Calculated properties

the protonolysis reaction WO$_2$Cl$_2$(g) + CH$_3$SH(g) → WO$_2$(CH$_3$S)Cl(g) + HCl(g) was studied in transition-state theory with Eckart tunneling on CCSD(T)//ωB97X-D3(BJ) (remark: the same calculation in ωB97M-V missed its lab check on rates; its basis overbinds saddles with such heavy atoms, so the barrier is probably too low), where its decadic logarithm of the reaction rate constant in cm³ per molecule per second at 100 °C in the high-pressure limit equals -22.1, its decadic logarithm of the reaction rate constant in cm³ per molecule per second at 200 °C in the high-pressure limit equals -20.5, its decadic logarithm of the reaction rate constant in cm³ per molecule per second at 300 °C in the high-pressure limit equals -19.4 and its decadic logarithm of the reaction rate constant in cm³ per molecule per second at 400 °C in the high-pressure limit equals -18.7.
the gas-phase protolysis Rh(EtCp)(chd) + HCOOH → Rh(HCOO)(chd) + EtCpH (EtCpH: 1-ethylcyclopentadiene, chd: 1,3-cyclohexadiene) was studied in transition-state theory with Eckart tunneling on r²SCAN-D4//ωB97X-D3(BJ) (remark: the same calculation in ωB97M-V missed its lab check on rates), where its decadic logarithm of the reaction rate constant in cm³ per molecule per second at 100 °C in the high-pressure limit equals -27.4, its decadic logarithm of the reaction rate constant in cm³ per molecule per second at 200 °C in the high-pressure limit equals -24.8, its decadic logarithm of the reaction rate constant in cm³ per molecule per second at 300 °C in the high-pressure limit equals -23.0 and its decadic logarithm of the reaction rate constant in cm³ per molecule per second at 400 °C in the high-pressure limit equals -21.7.
Within transition-state theory with Eckart tunneling on ωB97M-V//ωB97X-D3(BJ), the protonolysis reaction SiH$_2$Br$_2$(g) + H$_2$(g) → SiH$_3$Br(g) + HBr(g) (remark: this method missed its lab check on rates) is found to have a decadic logarithm of the reaction rate constant in cm³ per molecule per second at 100 °C in the high-pressure limit of -41.4, a decadic logarithm of the reaction rate constant in cm³ per molecule per second at 200 °C in the high-pressure limit of -35.1, a decadic logarithm of the reaction rate constant in cm³ per molecule per second at 300 °C in the high-pressure limit of -31.0 and a decadic logarithm of the reaction rate constant in cm³ per molecule per second at 400 °C in the high-pressure limit of -28.1.
the gas-phase abstraction IrCl(CO)3 + SiCl3 → Ir(CO)3 + SiCl4 was studied in transition-state theory with Eckart tunneling on PW6B95-D3(BJ)//ωB97X-D3(BJ) (remark: not checked against measurements; overstated, as the saddle lies below the reactants; strong spin-orbit coupling is left out), where its decadic logarithm of the reaction rate constant in cm³ per molecule per second at 100 °C in the high-pressure limit equals -9.7, its decadic logarithm of the reaction rate constant in cm³ per molecule per second at 200 °C in the high-pressure limit equals -10.3, its decadic logarithm of the reaction rate constant in cm³ per molecule per second at 300 °C in the high-pressure limit equals -11.3 and its decadic logarithm of the reaction rate constant in cm³ per molecule per second at 400 °C in the high-pressure limit equals -11.9.
the gas-phase protolysis SiH2(N(CH3)2)(OH) + H2O → SiH(N(CH3)2)(OH)2 + H2 was studied in transition-state theory with Eckart tunneling on ωB97M-V//ωB97X-D3(BJ) (remark: this method missed its lab check on rates), where its decadic logarithm of the reaction rate constant in cm³ per molecule per second at 100 °C in the high-pressure limit equals -30.6, its decadic logarithm of the reaction rate constant in cm³ per molecule per second at 200 °C in the high-pressure limit equals -27.2, its decadic logarithm of the reaction rate constant in cm³ per molecule per second at 300 °C in the high-pressure limit equals -25.0 and its decadic logarithm of the reaction rate constant in cm³ per molecule per second at 400 °C in the high-pressure limit equals -23.3.
Within transition-state theory with Eckart tunneling on ωB97M-V//ωB97X-D3(BJ), the bimolecular oxidative-addition reaction between Ru(CO)$_3$(g) and HF(g) producing RuHF(CO)$_3$(g) (remark: this method missed its lab check on rates; overstated, as the saddle lies below the reactants; may be far slower at low pressure) is found to have a decadic logarithm of the reaction rate constant in cm³ per molecule per second at 100 °C in the high-pressure limit of -11.5, a decadic logarithm of the reaction rate constant in cm³ per molecule per second at 200 °C in the high-pressure limit of -11.9, a decadic logarithm of the reaction rate constant in cm³ per molecule per second at 300 °C in the high-pressure limit of -12.1 and a decadic logarithm of the reaction rate constant in cm³ per molecule per second at 400 °C in the high-pressure limit of -12.2.
the gas-phase reaction HfCp2Cl2 + SiH(OSiH3)3 → HfHCpCl2 + Si(OSiH3)3(cyclo[CHCHCHCHCH]) (second reactant: a molecular model of a hydride; surface modeled: silica) was studied in transition-state theory with Eckart tunneling on ωB97M-V//ωB97X-D3(BJ) (remark: not checked against measurements), where its decadic logarithm of the reaction rate constant in cm³ per molecule per second at 100 °C in the high-pressure limit equals -40.1, its decadic logarithm of the reaction rate constant in cm³ per molecule per second at 200 °C in the high-pressure limit equals -35.2, its decadic logarithm of the reaction rate constant in cm³ per molecule per second at 300 °C in the high-pressure limit equals -31.9 and its decadic logarithm of the reaction rate constant in cm³ per molecule per second at 400 °C in the high-pressure limit equals -29.6.
Within transition-state theory with Eckart tunneling on PW6B95-D3(BJ)//ωB97X-D3(BJ), the gas-phase protolysis SnH2(CH3)2 + H2 → SnH3(CH3) + CH4 (remark: the same calculation in ωB97M-V missed its lab check on rates) is found to have a decadic logarithm of the reaction rate constant in cm³ per molecule per second at 100 °C in the high-pressure limit of -48.1, a decadic logarithm of the reaction rate constant in cm³ per molecule per second at 200 °C in the high-pressure limit of -41.4, a decadic logarithm of the reaction rate constant in cm³ per molecule per second at 300 °C in the high-pressure limit of -36.4 and a decadic logarithm of the reaction rate constant in cm³ per molecule per second at 400 °C in the high-pressure limit of -32.8.
the gas-phase protolysis Hf(N(CH3)2)3Cp + HI → Hf(N(CH3)2)3I + CpH was studied in transition-state theory with Eckart tunneling on r²SCAN-D4//ωB97X-D3(BJ) (remark: the same calculation in ωB97M-V missed its lab check on rates; a far lower saddle may exist), where its decadic logarithm of the reaction rate constant in cm³ per molecule per second at 100 °C in the high-pressure limit equals -27.7, its decadic logarithm of the reaction rate constant in cm³ per molecule per second at 200 °C in the high-pressure limit equals -24.8, its decadic logarithm of the reaction rate constant in cm³ per molecule per second at 300 °C in the high-pressure limit equals -22.9 and its decadic logarithm of the reaction rate constant in cm³ per molecule per second at 400 °C in the high-pressure limit equals -21.5.
Within transition-state theory with Eckart tunneling on PBE0-D3(BJ)//ωB97X-D3(BJ), the exchange reaction GeH$_3$Cl(g) + SiH$_4$(g) → GeH$_4$(g) + SiH$_3$Cl(g) (remark: not checked against measurements) is found to have a decadic logarithm of the reaction rate constant in cm³ per molecule per second at 100 °C in the high-pressure limit of -36.4, a decadic logarithm of the reaction rate constant in cm³ per molecule per second at 200 °C in the high-pressure limit of -31.3, a decadic logarithm of the reaction rate constant in cm³ per molecule per second at 300 °C in the high-pressure limit of -27.8 and a decadic logarithm of the reaction rate constant in cm³ per molecule per second at 400 °C in the high-pressure limit of -25.4.
the gas-phase addition reaction Rh[MeC(NMe)2](CO)$_2$ + CH$_3$OH → RhH[MeC(NMe)2](CH$_3$O)(CO)$_2$ (Me-amd: N,N'-dimethylacetamidinate) was studied in transition-state theory with Eckart tunneling on PW6B95-D3(BJ)//ωB97X-D3(BJ) (remark: the same calculation in ωB97M-V missed its lab check on rates; may be far slower at low pressure), where its decadic logarithm of the reaction rate constant in cm³ per molecule per second at 100 °C in the high-pressure limit equals -39.9, its decadic logarithm of the reaction rate constant in cm³ per molecule per second at 200 °C in the high-pressure limit equals -34.6, its decadic logarithm of the reaction rate constant in cm³ per molecule per second at 300 °C in the high-pressure limit equals -31.1 and its decadic logarithm of the reaction rate constant in cm³ per molecule per second at 400 °C in the high-pressure limit equals -28.6.
the gas-phase insertion pathway from SiH$_2$Cl$_2$ + GeH$_2$ to GeH$_3$SiHCl$_2$ was studied in transition-state theory with Eckart tunneling on PW6B95-D3(BJ)//ωB97X-D3(BJ) (remark: the same calculation in ωB97M-V missed its lab check on rates; a lower saddle may exist; overstated, as the saddle lies below the reactants; may be far slower at low pressure), where its decadic logarithm of the reaction rate constant in cm³ per molecule per second at 100 °C in the high-pressure limit equals -11.1, its decadic logarithm of the reaction rate constant in cm³ per molecule per second at 200 °C in the high-pressure limit equals -11.6, its decadic logarithm of the reaction rate constant in cm³ per molecule per second at 300 °C in the high-pressure limit equals -11.9 and its decadic logarithm of the reaction rate constant in cm³ per molecule per second at 400 °C in the high-pressure limit equals -12.1.